Calculated properties

Compound & Symmetry & System & Method & Remark & Formation energy [eV/atom] \\
\hline
YRu$_4$Si$_6$ & I$\bar{4}$2m & - & DFT (r2SCAN) & - & -0.58 \\
NTe & Cmcm & relaxed from P21/c & RPA@r2SCAN & - & 1.00 \\
SrY$_2$S$_3$ & P$\bar{3}$m1 & ordered, space group P3m1, 17% unlike pairs & DFT (PBEsol) & - & -2.16 \\
BaSrLiRuO$_6$ & F$\bar{4}$3m & - & DFT (r2SCAN) & - & -2.07 \\
CrPt4Au3 & I4/mmm & - & TM & - & -0.03 \\
Y2Pt2O5 & P42/m & - & optB88-vdW & doubtful: it includes the strain energy of another functional's geometry & -2.54 \\
CaYAg$_2$Ga$_4$ & Amm2 & - & MS0 & doubtful: it includes the strain energy of another functional's geometry & -0.53 \\
Sc$_4$ZnC$_2$Pb & P$\bar{6}$m2 & - & DFT (r2SCAN) & - & -0.63 \\
Sc$_3$S$_4$ & Cmmm & - & DFT (r2SCAN) & - & -2.22 \\
double perovskite Ba$_2$ZnMoO$_6$ & - & - & hybrid DFT (HSE06) & - & -2.43 \\
C8H10O4 & P21 & - & DFT-LDA & doubtful: it includes the strain energy of another functional's geometry & -0.54 \\
MnN2O2 & P-3m1 & - & rev-vdW-DF2 & - & -1.03 \\